{"compound": "triclinic B₄N₂AsP", "space_group": "P1", "method": "r2SCAN meta-GGA", "remark": "doubtful: it includes the strain energy of another functional's geometry", "enthalpy of mixing ΔH_mix from the Cm end members B₂NP and B₂NAs [meV per atom]": 6.440}